Calculated properties

InP (space group P63mc), wurtzite-type, sheared along [2-1-10] on (0001) with the remaining stresses relaxed to zero by r2SCAN (remark: not checked against measurements) → engineering shear strain γ at the ideal shear strength 31.5 %
bare Ti(0001) surface, ordered monolayer of the amine C10H6F17N (R-NH2 → RNH2*, R = 1H,1H,2H,2H-perfluorodecyl), 2.69 molecules per square nanometre, with 1 in the computational cell by optB88-vdW on rev-vdW-DF2 geometries (remark: this kind of calculation missed its lab check; r2SCAN+rVV10's magnetism here may be an artefact; such changes were mostly too negative; noisy by about 0.05 eV; without spin, though the layer may be magnetic) → work function shift relative to the uncoated surface -1.10 eV
Li-doped CdTe (F-43m, 9.0×10²⁰ cm⁻³, 6.25% of Cd sites substituted), neutral dopants in a periodic supercell, lattice constants fixed at the undoped r2SCAN+rVV10 values, without SOC by HSE06 on r²SCAN geometries (remark: not checked against measurements) → εv − εF for the undoped host with a jellium background at matched hole concentration 0.209 eV
rutile GeO2 (space group P42/mnm), Fe on Ge's site, charge -1, spin 5/2, about D2h symmetry, nucleus: Ge with 6 O at 1.85 to 1.93 Å, 3.42 Å from the atom with the most spin, mean of 4 alike by PBEsol on HSE06 geometries (remark: the isotropic part lacks core polarization) → isotropic ⁷³Ge hyperfine constant -1.34 MHz, anisotropic ⁷³Ge hyperfine coupling constant b (A∥ = a + 2b) -0.10 MHz
Si (space group Fd-3m), Pd_Si at a 60-degree perfect dislocation, Burgers vector 1/2⟨110⟩, line along ⟨110⟩, glide plane (111), core structure: glide set, with a 5/7 ring and its core atoms paired along the line, one defect per 15.4 Å of line by dielectric-dependent r²SCAN hybrid on r²SCAN geometries (remark: the same calculation in r2SCAN missed its lab check) → dislocation binding energy of the defect with charge 0, positive if attractive 2.05 eV
N on Si's site with added H near the interface of pseudomorphic Si0.75Ge0.25 on Si(001), 7.9 angstroms inside the Si0.75Ge0.25 from interface 1 by r2SCAN (remark: one site in one model; the passivant doesn't stay bonded at the defect; not checked against measurements) → H binding energy (positive if bound) relative to interstitial H 8.3 Å into Si0.75Ge0.25, Fermi level at the Si0.75Ge0.25 VBM 1.62 eV, hydrogen binding energy (> 0 if bound) relative to the interstitial 8.3 Å within Si0.75Ge0.25, EF at mid-gap of Si0.75Ge0.25 1.84 eV, binding energy of H (positive for bound) referenced to the H interstitial 8.3 Å deep in Si0.75Ge0.25, EF at the conduction-band minimum of Si0.75Ge0.25 1.34 eV
Mn on the Si site at the (011) twin boundary in MnP-type NiSi, areal solute density 3.01 atoms/nm² by LDA + Landauer transport (remark: the same calculation in r2SCAN missed its lab check on pure metals' clean boundaries; the solute hardly binds there; the solute's site lies off the boundary plane; the solute changed the boundary's structure; what a magnetic solute adds depends strongly on the functional; may not be converged) → increase in resistance-area product over the clean boundary 0.47 fΩ m², specific resistance (resistance × area) 2.23 fΩ m², mean electron reflectivity 56.1 %, area-normalised Landauer conductance, G/A 0.2511 ×10¹⁵ S/m²
bare monoclinic HfO2(001), surface Hf atom (bonded to 5 O, and to O and F of the adsorbate; 1.2 Å below the adsorbate-free surface's top heavy atom) beside reacted hexafluoroacetylacetone (enol) (split into C5HF6O2 (on Hf and O) and H (on O)), coverage 0.95 per nm² by r²SCAN ΔSCF on r²SCAN+rVV10 geometries (remark: its lab check passed, but had no case like this; the surface is metastable, as it has a lower form; other products may be lower; less sure for a transition metal in a compound) → ΔEB(Hf 4f7/2) relative to the substrate line 0.07 eV, initial-state component of the Hf 4f7/2 binding energy shift with respect to the substrate line -0.08 eV, final-state relaxation term in BE(Hf 4f7/2) − BE(substrate Hf 4f7/2) 0.15 eV
gas-phase reaction Al(CH3CH(CH3)O)(CH3)2 + CH3CH2OH → Al(CH3CH2O)(CH3)2 + CH3CH(CH3)OH by transition-state theory with Eckart tunneling on ωB97M-V//ωB97X-D3(BJ) (remark: this method missed its lab check on rates; overstated, as the saddle lies below the reactants) → log₁₀[k∞(100 °C)/(cm³ molec⁻¹ s⁻¹)] -9.7, log₁₀[k∞(200 °C)/(cm³ molec⁻¹ s⁻¹)] -9.8, log₁₀[k∞(300 °C)/(cm³ molec⁻¹ s⁻¹)] -10.4, log₁₀[k∞(400 °C)/(cm³ molec⁻¹ s⁻¹)] -11.1
wurtzite AlN (space group P63mc), Re on Al's site, net spin 4 μB at charge 0 and 5 μB at charge -1, in a metastable form at charge 0 by HISS (remark: such values missed their lab check) → vertical PL energy, conduction band electron captured by the defect at q = 0 1.20 eV, E_opt (vertical), electron photoionization to the conduction band from charge -1 3.14 eV, Eem for hole capture at q = -1 (vertical, if radiative) 3.48 eV, E_abs for hole photoemission to the valence band from q = 0 (vertical) 5.42 eV
GeO2 film on the Ge(001) substrate, Ge atom (bonded to 1 F at 1.73 Å, 1 O at 1.74 Å and 2 Ge at 2.43 to 2.47 Å; bonded to the added F; 0.9 Å into the Ge from the interface) at a Ge dangling bond (backed by two Ge and one O) with added F (charge 0; 0.1 Å into the Ge from the interface) in a stack by PBEsol ΔSCF on HSE06 geometries (remark: atoms' shifts narrowly missed their lab check; one small model of the interface) → Ge 2p core-level shift relative to the same atom in the defect-free structure 0.47 eV, initial-state contribution to the Ge 2p core-level shift relative to the same atom without the defect 0.30 eV, contribution of final-state screening to the germanium 2p XPS shift compared with the same atom without the defect 0.17 eV
clean C54-TiSi2(001) slab, W atom (bonded to 4 N, and to 2 Si of the surface) of intact adsorbed W(NtBu)2(NMe2)2, θ = 0.64 nm⁻² by r²SCAN+rVV10 (remark: the thin slab distorts; the surface is metastable, as it has a lower form; partly dissociated, with a bond stretched by over 18%; a bond of the surface opens) → shortest W-N bond distance 1.78 Å, longest W-N bond distance 2.41 Å, minimum adsorbate–substrate bond length d(W–Si) 2.55 Å, longest W–Si(surf) bond length 2.67 Å, vertical position with respect to the top non-H surface atom prior to adsorption 2.1 Å
NH-terminated TiN(111) with NH at every N site of the next layer, reaction N-H* + ZrCl4 → N-ZrCl3* + HCl (first ligand exchange), 0.93 nm² supercell by r²SCAN+rVV10 → QTAIM (Bader) charge of the reacting N atom at the transition state -1.62 e, QTAIM (Bader) charge of the reacting H atom at the transition state 0.39 e, QTAIM (Bader) charge of the reacting Zr atom at the transition state 2.44 e, QTAIM (Bader) charge of the reacting Cl atom at the transition state -0.50 e
zinc-blende ZnS (space group F-43m), W-for-Zn substitution (W_Zn) by r²SCAN with HSE06 band edges (remark: such peaks were too low in GaN) → free-to-bound emission peak (radiative electron capture, initial q = +2) 1.54 eV
amorphous In-Zn oxide (In:Zn = 2:1), O atom (bonded to 3 In and 1 Zn; 3.41 Å from the defect) at interstitial H (charge -1; as a hydroxyl; nearest metals In at 2.4 Å, In at 2.6 Å, Zn at 2.7 Å, Zn at 2.7 Å and In at 2.8 Å) by r2SCAN (remark: not checked against measurements; a learned potential made the glass; it may ionize in a larger cell; metals trap two of the electrons, and in HSE06 such forms are almost never as stable as charge +1; without the cell's charged background, about 0.2 eV higher per unit of positive charge; with the core hole its sign may differ) → initial-state contribution to the O 1s binding energy shift from the average over O atoms in the defect-free film -0.26 eV, initial-state contribution to the O 1s binding energy shift, referenced to the same atom with no defect present 0.19 eV
thermal ALD of RuAl on Al-terminated RuAl(100) from Ru(EtCp)2, then Al(CH3)3, doses: 10 Pa for 2 s then 100 Pa for 10 s, with 5 s purges by a mean-field microkinetic model on optB88-vdW//rev-vdW-DF2 (worse than guessing on published processes) (remark: this model missed its lab check; depends on steps whose barriers are unknown; the model has no sink for the precursor's carbon, so any that stays limits growth; no growth of RuAl, with solid C favoured; that may be false, as this functional puts deposition too far uphill) → net growth per cycle of aluminum at a deposition temperature of 200 °C 0.0087 atoms/nm², net growth per cycle of ruthenium at a deposition temperature of 200 °C 0.00 atoms/nm²
clean (-111) face of ZrO2 in the monoclinic phase, C atom (bonded to 3 H and N; C-N 1.47 Å; one of 9 alike) of intact adsorbed Ta(NMe2)5, θ = 0.75 nm⁻² by PBEsol ΔSCF on r²SCAN+rVV10 geometries (remark: its lab check passed, but had no case like this; partly dissociated, with a bond stretched by over 18%) → C 1s BE (vs. E_vac of the adsorbate-free surface, one-point calibration to experiment) 290.27 eV
gas-phase abstraction reaction of SiCl(CH3)3 with CH3 to give SiCl(CH2)(CH3)2 and CH4 by CCSD(T)//ωB97X-D3(BJ) (remark: the same calculation in ωB97M-V missed its lab check on activation energies) → activation enthalpy at 298 K relative to the separated reactants on the doublet surface 52.6 kJ/mol
second transition state in the aqueous cleavage of the Si-H bond of Si(OH)3-H by NH2O⁻, 3 further explicit waters, etchant at 1 mol/L, associative path; at this point: Si-H breaks by B3LYP-D4/C-PCM → Si–H distance to the leaving group 2.258 Å, absolute value of the imaginary frequency 386 1/cm
gaseous IrO2, name: iridium dioxide by binary-encounter-Bethe (BEB) theory on G0W0 levels//ωB97X-D3(BJ) (remark: not checked against measurements) → maximum total EI cross section 8.47 Å², electron impact energy at maximum σ_ion 88 eV
cubic BAs (space group F-43m), Ti migration by the interstitial mechanism, path: the lowest for long-range travel, charge +1 by PBEsol (remark: a change of spin could lower the barrier; not checked against measurements) → lowest principal value of the elastic dipole difference, saddle point minus orientation-averaged ground state (positive = expansive) -6.0 eV, intermediate principal component of the activation elastic dipole, saddle point minus orientation-averaged ground state (positive if it expands the crystal) 9.2 eV, largest principal value of the saddle-point elastic dipole tensor relative to the orientationally averaged ground-state dipole tensor (positive for lattice expansion) 13.3 eV
4H-SiC, Ge-vacancy pair (Ge_Si–V_C), on a hexagonal Si lattice site and a quasi-cubic C lattice site, total spin moment 1 μB in the -1 charge state and 0 μB in the -2 charge state by r2SCAN (remark: such energies were too low in their lab check) → E_opt (vertical), electron photoionization to the conduction band from charge -2 0.82 eV, Eem for hole capture at q = -2 (vertical, if radiative) 1.79 eV
Mo_Ga-doped α-Ga2O3 (R-3c) at 6.25% Ga-site occupancy (2.6×10^21 cm^-3), neutral dopants in a periodic supercell, undoped r2SCAN lattice parameters, without SOC by HSE06 on r²SCAN geometries (remark: not checked against measurements; other states lie between the host-like edges) → calculated ΔEg on doping (host-like band edges) 0.292 eV, calculated gap between occupied and unoccupied bands of the doped supercell at the sampled k-points 1.971 eV
self-trapped holes (a peroxide at charge +2) in amorphous In-Ga oxide (In:Ga = 1:5), charge +2, as a peroxide ion, with O bonded to Ga at 1.92 Å, Ga at 2.08 Å, and O bonded to Ga at 1.99 Å, Ga at 2.16 Å, In at 2.40 Å by r2SCAN (remark: a learned potential made the glass) → O–O bond distance 1.473 Å, highest harmonic wavenumber of the defect with the host atoms frozen 890 1/cm, mean QTAIM charge of those O atoms -0.71 e